DFT results

Formula; Space group; System; Theory; Remark; Result
ScFe2Ir5; I4/mmm; -; r²SCAN; -; "calculated density 16.36 g/cc; energy relative to competing phases 35 meV/atom; cohesive energy of the solid 6.52 eV per atom; N(E_F) 0.62 per eV per atom"
KCuS; Pnma; -; r²SCAN+rVV10; -; "calculated density 2.61 g/cc; energy relative to competing phases 36 meV/atom; cohesive energy of the solid 3.53 eV per atom"
KTh2V3O12; Fddd; -; r²SCAN; -; volume 15.0 Å³ per atom
Sc3InO; Pm-3m; -; GGA-PBEsol; -; line resistivity at 8 nm linewidth and 300 K (square cross-section) 41.2 micro-ohm cm
LiRh2P2; I4/mmm; -; r²SCAN, from the optical spectrum; -; Drude plasma frequency 3.81 eV
Ir5Zn2GeB2; Pmmm; -; r²SCAN; -; "calculated density 15.62 g/cc; energy relative to competing phases 115 meV/atom; cohesive energy of the solid 5.68 eV per atom; N(E_F) 0.41 per eV per atom"
LiMnS2; I41/amd; -; r²SCAN; -; formation energy from the elements -1.15 eV per atom
BaSbO3; Fm-3m; -; r²SCAN+rVV10; -; "calculated density 6.74 g/cc; energy relative to competing phases 38 meV/atom; cohesive energy of the solid 4.99 eV per atom"
Lu2ZrS4; Cmmm; -; r²SCAN; -; net magnetic moment μ 0.00 Bohr magnetons per atom
PbGe2Br3Cl3; P3; -; r²SCAN, of the electrons alone, at long wavelengths; -; "real part of the refractive index 2.170; n_max − n_min 0.304"
CsLaGeS4; P21; -; GGA-PBEsol; -; net magnetic moment μ 0.00 Bohr magnetons per atom
MgAlB; F-43m; -; r²SCAN; -; volume 13.8 Å³ per atom
Li9Al3B16; R-3m; -; r²SCAN; -; volume 10.4 Å³ per atom
K3ICl4; P-3m1; -; GGA-PBE; -; theoretical energy band gap 1.97 eV
YSeF; P63/mmc; -; r²SCAN with independent particles and HSE06's gap; -; "ε_∞ (IPA) 4.92; Abbe number V_d 12.9; spread of the absorption onset energy E_onset between polarisations 0.34 eV; maximum theoretical power conversion efficiency (PCE) of a solar absorber layer 500 nm thick 0.7 %; linear absorption coefficient at a wavelength of 589 nm 0.00 per μm"
Ba2BiNbO6; R-3; -; r²SCAN; -; volume 15.8 Å³ per atom
Pb2O(SO4); C2/m; -; r²SCAN; -; "highest Γ-point phonon frequency without LO–TO splitting 1091 cm^-1; Raman shift of the strongest line from 120 to 400 cm⁻¹ 151 cm^-1; Raman efficiency of the most intense line between 120 and 400 cm⁻¹ 203.9 10⁻⁹ per cm and steradian; total Raman dS/dΩ (non-LO modes, 120–400 cm⁻¹) 279.0 10⁻⁹ per cm and steradian; fraction of the full spectrum's integrated Raman intensity due to the strongest line from 120 to 400 cm⁻¹ 28 %"
SrMgSn2O6; R3; -; HSE; -; theoretical smallest valence-to-conduction band separation at the same k-point 4.31 eV
YTh; P4/mmm; -; PBEsol with the coupling to phonons; -; γ 10.18 mJ/(mol K²)
NaZn2ScO4; P-3m1; -; a calculation of effective masses (r²SCAN on HSE06's structure, without spin-orbit coupling); -; "smallest principal effective mass of holes 1.27 m0; hole effective mass in the heaviest direction 11.45 m0; energy separation to the next band at the valence band maximum 0.00 eV; minimum CB to CB+1 separation ΔE_min around the CBM 1.23 eV; smallest separation ΔE_min to the next band for near-edge hole states 0.00 eV"
LiBeF3; Ama2; -; r²SCAN+rVV10; -; net magnetic moment μ 0.00 Bohr magnetons per atom
NaMgSb; P4/nmm; -; r²SCAN+rVV10; -; "calculated density 3.46 g/cc; energy relative to competing phases -121 meV/atom; cohesive energy of the solid 2.56 eV per atom"
Li7B2; P-6m2; -; r²SCAN; -; net magnetic moment μ 0.00 Bohr magnetons per atom
ThTa2O7; C2/m; -; r²SCAN; -; "calculated density 9.37 g/cc; energy relative to competing phases -18 meV/atom; cohesive energy of the solid 7.61 eV per atom"
SrSn4Ta4O15; P-3m1; gap: G0W0, wavelength: 285, thickness: 500; r²SCAN with independent particles and G0W0's gap, where absorption reaches 1 per μm; 0.42 eV above the gap; photon energy at α = 1 × 10⁴ cm⁻¹ 3.92 eV
C14 YOs2; -; -; r²SCAN; -; volume 17.9 Å³ per atom
orthorhombic perovskite SrOsO3; -; -; r²SCAN; -; "minimum plasma frequency over polarization directions 3.10 eV; planar-surface α_s 65 %; Q_LSP (−ε′/ε″) at 633 nm 0.00; reflectance at 633 nm 14 %; daylight transmittance at a film thickness of 10 nm 76 %; difference in reflectivity between polarization directions at a wavelength of 633 nm 1 points"
Ba(SeH)2; P212121; -; HSE; -; theoretical energy band gap 4.12 eV
Ba8Hf7TiO24; P4mm; -; r²SCAN; -; net magnetic moment μ 0.00 Bohr magnetons per atom
BaHSI; P63mc; -; r²SCAN+rVV10; without LO-TO splitting; maximum zone-center phonon frequency (no LO-TO splitting) 2685 cm^-1
NaBaScH6; P-6; -; r²SCAN+rVV10; -; formation energy from the elements -0.50 eV per atom
Li2MgF4; P4122; -; r²SCAN; -; net magnetic moment μ 0.00 Bohr magnetons per atom